DFT results

Compound; Method; Remark; log10 k at 100 °C (high-pressure limit, k in cm³ molecule⁻¹ s⁻¹); log10 k at 200 °C (high-pressure limit, k in cm³ molecule⁻¹ s⁻¹); log10 k at 300 °C (high-pressure limit, k in cm³ molecule⁻¹ s⁻¹); log10 k at 400 °C (high-pressure limit, k in cm³ molecule⁻¹ s⁻¹)
the gas-phase protolysis SiBr2I2 + HI → SiBrI3 + HBr; transition-state theory with Eckart tunneling on r²SCAN-D4//ωB97X-D3(BJ); the same calculation in ωB97M-V missed its lab check on rates; -35.5; -30.9; -27.8; -25.6
the gas-phase ligand exchange WBr5 + TiCl4 → WBr4Cl + TiBrCl3; transition-state theory with Eckart tunneling on PBE0-D3(BJ)//ωB97X-D3(BJ); "not checked against measurements; overstated, as the saddle lies below the reactants; strong spin-orbit coupling is left out"; -14.2; -14.5; -14.8; -14.9
gas-phase oxidative addition MoHCp(CO)2 + SiH2Cl2 → MoH(SiH2Cl)CpCl(CO)2; transition-state theory with Eckart tunneling on ωB97M-V//ωB97X-D3(BJ); "this method missed its lab check on rates; overstated, as the saddle lies below the reactants; may be far slower at low pressure"; -9.7; -10.7; -11.6; -12.2
gas-phase protolysis MnCp2 + PH3 → Mn(PH2)Cp + CpH; transition-state theory with Eckart tunneling on r²SCAN-D4//ωB97X-D3(BJ); "the same calculation in ωB97M-V missed its lab check on rates; a ground state's spin is unsure"; -22.9; -20.9; -19.5; -18.5